Crystal	Space group	Case	Functional	Remark	Result
Nb₁₀Ge₆S	P-31m	-	DFT-r2SCAN	-	states at the Fermi level per eV per atom of its element (Nb 4d) 0.68; states at the Fermi level per eV per atom of its element (Ge 4s) 0.009; states at the Fermi level per eV per atom of its element (Ge 4p) 0.076; states at the Fermi level per eV per atom of its element (S 3p) 0.080
Tl3U2PuTe6	C2/m	-	r2SCAN+rVV10	-	energy above hull 0.0 meV/atom; cohesive energy 4.06 eV/atom; density 8.19 g/cm³
Na2Cr3Te2Se4	C2/m	-	DFT-r2SCAN	-	states at the Fermi level 0.25 per eV per atom
γ-Sr₂GeSe₄	-	-	r2SCAN+rVV10	-	distance to the next valence band 0.00 eV
La-Cu-Ga compound La₆CuGa	I4/mmm	-	DFT-r2SCAN	-	calculated band gap 0.00 eV
Ta₂PdSe₄S₂	C2/m	-	r2SCAN+rVV10	metallic, and in good metals electrons carry most of the heat	bulk over shear modulus 1.92; longitudinal sound speed 3.20 km/s; transverse sound speed 1.77 km/s; mean sound speed 1.98 km/s; Debye temperature 212 K; minimum lattice thermal conductivity 0.49 W/(m K)
Sc-Pt-Sn compound Sc₂Pt₃Sn	P-3m1	-	DFT-r2SCAN	-	colour CIELAB (L*) 75; colour CIELAB (a*) 4; colour CIELAB (b*) 18; colour CIELAB (C*) 18
K₃FeIn₂O₆ (potassium iron indium oxide)	C2/m	-	DFT-HSE06	-	sizes of the largest moments within atomic spheres (Fe) 4.11 μB
Ta4Nb5Pd2	P-1	-	DFT-r2SCAN	-	mean Bader charge (Ta) 0.21 e; mean Bader charge (Nb) 0.25 e; mean Bader charge (Pd) -1.05 e
Ir-Pd-Zn compound IrPd₂Zn₅	I4/mmm	-	DFT-r2SCAN	-	elastic constant (C11) 215 GPa; elastic constant (C12) 137 GPa; elastic constant (C13) 139 GPa; elastic constant (C33) 203 GPa; elastic constant (C44) 82.5 GPa; elastic constant (C66) 86.0 GPa
SnTeSe₄	C2/m	Sn-119 Moessbauer spectrometry	r2SCAN+rVV10	-	isomer shift against CaSnO3 or SnO2 (Sn) 1.42 mm/s; quadrupole splitting (Sn) -0.04 mm/s; field gradient Vzz (Sn) 0.40 ×10²¹ V/m²; field gradient's asymmetry (Sn) 0.74
Ca₃Cr₂O₈ (calcium chromate(V))	C2	-	r2SCAN+U	-	electron effective mass 8.40 m_e
BaAg₂GaGe (barium silver gallium germanide)	P4/nmm	-	DFT-r2SCAN	-	volume 23.2 Å³/atom
Mg-Mn-Co compound Mg₃MnCo₂	Fd-3m	-	DFT-r2SCAN	-	volume 15.9 Å³/atom
Cr₂GeN	R-3m	-	DFT-r2SCAN	-	log moment slope with log volume 1.08; hydrostatic bulk modulus 135 GPa
BaPd3O4	Pm-3n	-	DFT-r2SCAN	-	states at the Fermi level 0.15 per eV per atom